Calculated properties

PBE0-D3(BJ) gives the gas-phase reaction SbH2(vinyl) → SbH3 + C2H2 a magnitude of the transition state's imaginary frequency of 846 cm-1, a C-H distance in the transition state (breaking bond) of 1.312 Å, a Sb-C distance in the transition state (breaking bond) of 2.960 Å and a Sb-H distance in the transition state (forming bond) of 1.982 Å.

PBE0-D3(BJ) gives the gas-phase reaction Sn(OMe)4 + HF → SnF(OMe)3 + MeOH a magnitude of the transition state's imaginary frequency of 335 cm-1, a F-H distance in the transition state (breaking bond) of 1.115 Å, a Sn-O distance in the transition state (breaking bond) of 2.048 Å, a O-H distance in the transition state (forming bond) of 1.229 Å and a Sn-F distance in the transition state (forming bond) of 2.354 Å.

PBE0-D3(BJ) gives the gas-phase reaction AsH3 + HF → AsH2F + H2 a magnitude of the transition state's imaginary frequency of 1387 cm-1, a F-H distance in the transition state (breaking bond) of 1.219 Å, a As-H distance in the transition state (breaking bond) of 1.898 Å, a H-H distance in the transition state (forming bond) of 0.950 Å and a As-F distance in the transition state (forming bond) of 2.102 Å.

PBE0-D3(BJ) predicts that the gas-phase reaction Hf(NHtBu)(OMe)3 → Hf(NH2)(OMe)3 + Me2C=CH2 has a magnitude of the transition state's imaginary frequency of 846 cm-1, a C-H distance in the transition state (breaking bond) of 1.757 Å, a N-C distance in the transition state (breaking bond) of 1.586 Å and a N-H distance in the transition state (forming bond) of 1.121 Å.

PBE0-D3(BJ) gives the gas-phase reaction AlMe2(vinyl) → AlHMe2 + C2H2 a magnitude of the transition state's imaginary frequency of 619 cm-1, a C-H distance in the transition state (breaking bond) of 1.892 Å, a Al-C distance in the transition state (breaking bond) of 2.152 Å and a Al-H distance in the transition state (forming bond) of 1.648 Å.

PBE0-D3(BJ) gives the gas-phase reaction cyclo[CH2CH2CH2CHCH] → CpH + H2 a magnitude of the transition state's imaginary frequency of 1345 cm-1, a C-H distance in the transition state (breaking bond) of 1.57 Å and a H-H distance in the transition state (forming bond) of 0.96 Å.

PBE0-D3(BJ) gives the gas-phase reaction SiH3(OiPr) → SiH3(OH) + propene a magnitude of the transition state's imaginary frequency of 1536 cm-1, a C-H distance in the transition state (breaking bond) of 1.279 Å, a O-C distance in the transition state (breaking bond) of 2.086 Å and a O-H distance in the transition state (forming bond) of 1.384 Å.

PBE0-D3(BJ) gives the gas-phase reaction ZrCp(NMe2)3 + HF → ZrCpF(NMe2)2 + HNMe2 a magnitude of the transition state's imaginary frequency of 184 cm-1, a F-H distance in the transition state (breaking bond) of 1.115 Å, a Zr-N distance in the transition state (breaking bond) of 2.217 Å, a N-H distance in the transition state (forming bond) of 1.301 Å and a Zr-F distance in the transition state (forming bond) of 3.048 Å.

PBE0-D3(BJ) predicts that the gas-phase reaction HfMe4 + NH3 → HfMe3(NH2) + CH4 has a magnitude of the transition state's imaginary frequency of 1333 cm-1, a N-H distance in the transition state (breaking bond) of 1.304 Å, a Hf-C distance in the transition state (breaking bond) of 2.477 Å, a C-H distance in the transition state (forming bond) of 1.424 Å and a Hf-N distance in the transition state (forming bond) of 2.210 Å.

PBE0-D3(BJ) gives the gas-phase reaction GeH3(OiPr) → GeH3(OH) + propene a magnitude of the transition state's imaginary frequency of 1836 cm-1, a C-H distance in the transition state (breaking bond) of 1.349 Å, a O-C distance in the transition state (breaking bond) of 1.962 Å and a O-H distance in the transition state (forming bond) of 1.291 Å.

PBE0-D3(BJ) gives the gas-phase reaction InMe2(OiPr) + HF → InMeF(OiPr) + CH4 a magnitude of the transition state's imaginary frequency of 953 cm-1, a F-H distance in the transition state (breaking bond) of 1.136 Å, a In-C distance in the transition state (breaking bond) of 2.352 Å, a C-H distance in the transition state (forming bond) of 1.448 Å and a In-F distance in the transition state (forming bond) of 2.253 Å.

PBE0-D3(BJ) predicts that the gas-phase reaction Sn(OMe)2 → SnH(OMe) + HCHO has a magnitude of the transition state's imaginary frequency of 171 cm-1, a C-H distance in the transition state (breaking bond) of 2.569 Å, a Sn-O distance in the transition state (breaking bond) of 2.493 Å and a Sn-H distance in the transition state (forming bond) of 1.819 Å.